We ran r²SCAN on K6O(AsO4)Cl [F-43m] and found that its E_form is -1.72 eV per atom. When YSc₄Pt₅ [P4/mmm, tetragonal] is calculated with r²SCAN, the E_form is -1.30 eV per atom. We ran r2SCAN+U on Ni₃PoO₆ [R3, rhombohedral] and found that its E_form is -1.07 eV per atom. When Cs₂Ac₂Ti₃O₁₀ [I4/mmm, tetragonal] is calculated with r²SCAN, the E_form is -3.29 eV per atom. When Sr₂Ni₃CuGe₄ [P4̄m2, tetragonal] is calculated with r²SCAN, the E_form is -0.45 eV per atom. When Ca₄Rh₇As₆ [Im3̄m, cubic] is calculated with r²SCAN, the E_form is -0.92 eV per atom. We ran r2SCAN+rVV10 on C₁₄H₉CuNO₅ [P2₁, monoclinic] and found that its E_form is -0.31 eV per atom. When Hg₃O(AsO₄) [P2₁/c, monoclinic] is calculated with r²SCAN, the E_form is -0.80 eV per atom. We ran r²SCAN on WAlSi [Fdd2, orthorhombic] and found that its E_form is -0.23 eV per atom. We ran r2SCAN+rVV10 on Na₂CaNpCl₈ [P2/m, monoclinic] and found that its E_form is -2.31 eV per atom. When Rb₃Li₂F₆ [Fmmm, orthorhombic] is calculated with r²SCAN, the E_form is -2.70 eV per atom. We ran r2SCAN+rVV10 on RbTl2In3Br6 [C2/m] and found that its E_form is -0.96 eV per atom. When Y₅Ir₂In₄ [Pbam, orthorhombic] is calculated with r²SCAN, the E_form is -0.78 eV per atom. We ran r²SCAN on Mn2Pd6Pt [C2/m] and found that its E_form is -0.34 eV per atom. When Tl₂SbI₅ [C2/m, monoclinic] is calculated with r2SCAN+rVV10, the E_form is -0.47 eV per atom. We ran r²SCAN on Mn₂Cu₅Au₅ [C2/m, monoclinic] and found that its E_form is -0.12 eV per atom.